Calculated properties

Compound  Symmetry  Case  Functional  Remark  Result
amorphous SiO2 with 4.1 OH per nm²  -  surface O atom (bonded to Si, and to Hf of the adsorbate; 0.6 Å below the adsorbate-free surface's top heavy atom) beside the adsorbed product of the step O-H* + O-Hf(OMe)3* → (O)2Hf(OMe)2* + MeOH (earlier: Hf(OMe)4 monomer binds at O-H and loses OMe as MeOH), coverage 0.69 per nm²  r2SCAN on r2SCAN+rVV10 geometries  one small patch, and a learned potential made the glass; the surface is metastable, as it has a lower form; the product may have lower forms  Bader charge on O in the ground state -1.46 e; Bader charge of O with the core hole (hole charge included) -0.82 e
monoclinic hafnium zirconate (HfZrO$_{4}$)  Pc  N at an interstitial site, polar orthorhombic polymorph, (001) planes occupied alternately by hafnium and zirconium, defect of net charge -3 at the oxygen position 2.04 to 2.16 Å from 2 Zr and 2.13 Å from 1 Hf  r2SCAN  metastable, as the same atoms form a lower defect  Bader partial charge q on one oxygen atom lying 4.7 Å from the defect center -1.33 e
monoclinic hafnium dioxide  P2$_{1}$/c  Sc dopant on a Hf site, in the q = -1 charge state  r2SCAN  -  2-atom average of the O net atomic charge (Bader) at 2.1 Å from the defect center -1.29 e; mean net Bader charge of 2 oxygen atoms located 2.2 Å from the center of the defect (algebraically lower of 2 site types there) -1.35 e; Bader charge of one O atom 2.2 Å from the defect center (higher value of the 2 types at that distance) -1.29 e; 2-atom average of the O net atomic charge (Bader) at 2.3 Å from the defect center -1.35 e; Bader partial charge q on one hafnium atom lying 3.3 Å from the defect center 2.64 e; 5-atom average of the Hf net atomic charge (Bader) at 3.4 Å from the defect center 2.65 e
monoclinic indium gallium zinc oxide (InGaZnO$_{4}$)  P2/m  In on the Zn site, Ga and Zn ordered in rows, charge +1, atom: O with 2 Ga at 1.94 to 1.95 Å, 1 Zn at 2.07 Å and 1 In at 2.25 Å, 2.2 Å from the defect  r2SCAN  -  ground-state Bader charge of O -1.30 e; Δq$_{Bader}$(O) relative to the pristine bulk 0.00 e
alpha-aluminium oxide  -  Nb dopant on an Al site, charge +2, atom: O with 1 Nb at 1.89 Å and 3 Al at 1.90 to 2.08 Å, 1.9 Å from the defect  r2SCAN  -  ground-state Bader charge of O -1.43 e; Δq$_{Bader}$(O) relative to the pristine bulk 0.24 e
m-zirconium oxide  -  H at an interstitial site, in the q = +1 charge state  r2SCAN  -  Bader partial charge q on one oxygen atom lying 1.0 Å from the defect center -1.34 e; Bader partial charge q on one oxygen atom lying 1.9 Å from the defect center -1.32 e; Bader partial charge q on one oxygen atom lying 2.3 Å from the defect center -1.36 e; Bader partial charge q on one zirconium atom lying 2.4 Å from the defect center 2.65 e; Bader partial charge q on one oxygen atom lying 2.5 Å from the defect center -1.36 e; Bader partial charge q on one zirconium atom lying 2.6 Å from the defect center 2.66 e
bixbyite indium sesquioxide  Ia$\bar{3}$  F dopant on an O site complexed with a Ga dopant on an In site, defect charge +1, In site with CN = 6, host d(In–O) = 2.13–2.23 Å  r2SCAN  -  2-atom average of the O net atomic charge (Bader) at 2.0 Å from the defect center -1.29 e; Bader partial charge q on one oxygen atom lying 2.1 Å from the defect center -1.29 e; 2-atom average of the In net atomic charge (Bader) at 2.6 Å from the defect center 1.96 e; Bader partial charge q on one indium atom lying 2.7 Å from the defect center 1.95 e; Bader partial charge q on one oxygen atom lying 2.8 Å from the defect center -1.29 e; Bader partial charge q on one oxygen atom lying 3.2 Å from the defect center -1.30 e
rutile germanium oxide  P4$_{2}$/mnm  Al dopant on a Ge site complexed with an O-site vacancy, in the q = -1 charge state  r2SCAN  the vacancy's electrons may be shared out unevenly  4-atom average of the O net atomic charge (Bader) at 2.0 Å from the defect center -1.40 e; 2-atom average of the Ge net atomic charge (Bader) at 2.6 Å from the defect center 1.96 e; Bader partial charge q on one oxygen atom lying 2.8 Å from the defect center -1.40 e; 2-atom average of the Ge net atomic charge (Bader) at 2.9 Å from the defect center 2.57 e; Bader partial charge q on one oxygen atom lying 3.0 Å from the defect center -1.28 e; 4-atom average of the O net atomic charge (Bader) at 3.3 Å from the defect center -1.28 e